Simulation summary

* PtPd2RhBa6 [R3, No. 146]: DFT (r2SCAN) (remark: metallic, and in good metals electrons carry most of the heat) bulk modulus divided by modulus of rigidity 2.69, longitudinal elastic wave velocity (v_l) 2.60 km/s, transverse sound velocity 1.30 km/s, mean sound speed 1.46 km/s, Debye characteristic temperature 128 K, κ_min 0.25 W/(m·K)
* AlMoTiHf [P4mm, No. 99]: DFT (r2SCAN) (remark: metallic, and in good metals electrons carry most of the heat) bulk modulus divided by modulus of rigidity 2.25, longitudinal elastic wave velocity (v_l) 5.16 km/s, transverse sound velocity 2.72 km/s, mean sound speed 3.05 km/s, Debye characteristic temperature 350 K, κ_min 0.88 W/(m·K)
* ScCuSrSe3 [P2_1/m, No. 11]: DFT (r2SCAN) bulk modulus divided by modulus of rigidity 1.74, longitudinal elastic wave velocity (v_l) 4.35 km/s, transverse sound velocity 2.48 km/s, mean sound speed 2.76 km/s, Debye characteristic temperature 286 K, κ_min 0.63 W/(m·K)
* BaB2Te2S6 [P-1, No. 2]: r²SCAN+rVV10 bulk modulus divided by modulus of rigidity 2.76, longitudinal elastic wave velocity (v_l) 2.94 km/s, transverse sound velocity 1.45 km/s, mean sound speed 1.63 km/s, Debye characteristic temperature 163 K, κ_min 0.36 W/(m·K)
* PtNi3Co [P2_1/m, No. 11]: DFT (r2SCAN) (remark: metallic, and in good metals electrons carry most of the heat) bulk modulus divided by modulus of rigidity 3.55, longitudinal elastic wave velocity (v_l) 4.98 km/s, transverse sound velocity 2.25 km/s, mean sound speed 2.54 km/s, Debye characteristic temperature 333 K, κ_min 1.0 W/(m·K)
* Pt4Mg7La3 [C2/m, No. 12]: DFT (r2SCAN) (remark: metallic, and in good metals electrons carry most of the heat) bulk modulus divided by modulus of rigidity 3.15, longitudinal elastic wave velocity (v_l) 3.68 km/s, transverse sound velocity 1.74 km/s, mean sound speed 1.96 km/s, Debye characteristic temperature 207 K, κ_min 0.50 W/(m·K)
* Ti2ZrScSb2 [I4mm, No. 107]: DFT (r2SCAN) (remark: metallic, and in good metals electrons carry most of the heat) bulk modulus divided by modulus of rigidity 1.92, longitudinal elastic wave velocity (v_l) 5.35 km/s, transverse sound velocity 2.97 km/s, mean sound speed 3.30 km/s, Debye characteristic temperature 357 K, κ_min 0.83 W/(m·K)
* CuRhTi [I4mm, No. 107]: DFT (r2SCAN) (remark: metallic, and in good metals electrons carry most of the heat) bulk modulus divided by modulus of rigidity 3.41, longitudinal elastic wave velocity (v_l) 5.48 km/s, transverse sound velocity 2.52 km/s, mean sound speed 2.84 km/s, Debye characteristic temperature 352 K, κ_min 1.0 W/(m·K)
* Mg4La3Ca [Pmmm, No. 47]: DFT (r2SCAN) (remark: metallic, and in good metals electrons carry most of the heat) bulk modulus divided by modulus of rigidity 1.60, longitudinal elastic wave velocity (v_l) 3.99 km/s, transverse sound velocity 2.33 km/s, mean sound speed 2.59 km/s, Debye characteristic temperature 244 K, κ_min 0.48 W/(m·K)
* MgLa5 [P-62m, No. 189]: DFT (r2SCAN) (remark: metallic, and in good metals electrons carry most of the heat) bulk modulus divided by modulus of rigidity 2.05, longitudinal elastic wave velocity (v_l) 2.73 km/s, transverse sound velocity 1.48 km/s, mean sound speed 1.65 km/s, Debye characteristic temperature 151 K, κ_min 0.30 W/(m·K)
* Ga2ZnBa5 [I4/mcm, No. 140]: DFT (r2SCAN) (remark: metallic, and in good metals electrons carry most of the heat) bulk modulus divided by modulus of rigidity 2.12, longitudinal elastic wave velocity (v_l) 2.56 km/s, transverse sound velocity 1.38 km/s, mean sound speed 1.54 km/s, Debye characteristic temperature 132 K, κ_min 0.25 W/(m·K)
* CuAu3Al [Cmcm]: DFT (r2SCAN) (remark: metallic, and in good metals electrons carry most of the heat) bulk modulus divided by modulus of rigidity 5.62, longitudinal elastic wave velocity (v_l) 3.58 km/s, transverse sound velocity 1.36 km/s, mean sound speed 1.54 km/s, Debye characteristic temperature 183 K, κ_min 0.56 W/(m·K)